| Formula | Case | Theory | Remark | Lowest temperature of the ALD window (scanned from 50 to 400 °C) [°C] |
|---|---|---|---|---|
| thermal ALD of Ni2Si on Ni-terminated δ-Ni2Si(100) (axes b < a < c) from Ni(CH2CHCH2)Cp, then SiCl4, then H2 | doses: 10 Pa for 2 s then 100 Pa for 10 s then 100 Pa for 10 s, with 5 s purges | a mean-field microkinetic model on optB88-vdW//rev-vdW-DF2 (worse than guessing on published processes) | this model missed its lab check; growth from the precursor alone may be false; the precursor already loosens a ligand as it lands; the model has no sink for the precursor's carbon, so any that stays limits growth; a dose's limit may be the assumed depth at some temperatures | 175 |